## CaZn3Te4 (Pm, monoclinic)
MACE-MPA-0 (machine-learned potential) results
formation energy: -0.67 eV per atom

## Sc3InAl2N6 (Pmmm, orthorhombic)
PET-MAD-S 1.6 (machine-learned potential) results
formation energy: -1.47 eV per atom

## Rb2ThPbS4 (P2/m, monoclinic)
PBEsol+SOC results
remark: doubtful: it includes the strain energy of another functional's geometry
formation energy: -1.38 eV per atom

## Hf2Au3Ag (P4mm, tetragonal)
r2SCAN results
formation energy: -0.46 eV per atom

## K2GaYO4 (P2/m, monoclinic)
r2SCAN results
formation energy: -2.36 eV per atom

## VRu3B (Pm-3m)
LDA results
formation energy: 0.00 eV per atom

## Cr3Si-type Mo3Al
LDA results
remark: doubtful: it includes the strain energy of another functional's geometry
formation energy: -0.25 eV per atom

## LaPdNiZn (R3m, rhombohedral)
HSE06 results
formation energy: -0.61 eV per atom